Computed values

Formula & Symmetry & System & Method & Result \\
\hline
InBi₂Se₄I & C2/m & neutral Se antisite on the Bi site, 24 atoms per supercell & r²SCAN-L & computed widest gap near the Fermi level 0.635 eV; computed gap between filled and empty levels 0.000 eV \\
δ-Ni₂Al₃ & - & Ag-on-Ni substitution, on 1 of 12 sublattice sites & GGA-PBEsol & substitution energy 1.5 eV \\